First-principles data

SnSi4Ge2C in Cm, -4.5% biaxial strain in the (001) plane, other dimensions held by PBEsol (remark: doubtful) → frequency of the lowest Γ-point optical mode (negative values denote imaginary frequencies) 35.90 cm^-1
NiPd2 in I4/mmm by EAM (force field) → frequency of the lowest Γ-point optical mode (negative values denote imaginary frequencies) 116.5 cm^-1
TaW5 in Cmmm, at 1.5 GPa by EAM (force field) → frequency of the lowest Γ-point optical mode (negative values denote imaginary frequencies) 122.9 cm^-1
Mg2HgZn3Te6 in P3m1 by r2SCAN → frequency of the lowest Γ-point optical mode (negative values denote imaginary frequencies) 19.14 cm^-1, mean κ_lat (T = 300 K) 2.788 W/(m K), lattice contribution to the thermal conductivity normal to the c axis at room temperature 3.495 W/(m K), average κL at room temperature (isotopically pure) 2.869 W/(m K)